DFT results

Crystal, Space group, Case, Method, Remark, ⁹¹Zr dipolar hyperfine term T (A∥ = a_iso + 2T) [MHz]
monoclinic ZrO2, -, "niobium replacing zirconium paired with chlorine replacing oxygen, charge +1, spin 1/2, on the O site with 3 Zr at a mean 2.09 Å, about C1 symmetry, nucleus: Zr with 7 O at 2.05 to 2.26 Å, 3.48 Å from the atom with the most spin", DD-PBE0 on HSE06 geometries, hardly checked against measurements for such a metal; the isotropic part lacks core polarization, -0.59
HfZrO4, "Pc, No. 7", "scandium replacing hafnium paired with scandium replacing hafnium, polar orthorhombic phase, Hf and Zr in alternate (001) planes, charge -1, spin 1/2, about C1 symmetry, nucleus: Zr with 7 O at 2.04 to 2.25 Å, 2.25 Å from the atom with the most spin", r2SCAN on HSE06 geometries, this charge is never the stable one; the isotropic part lacks core polarization; in a test radical the isotropic part was over 25% off the all-electron value, 0.31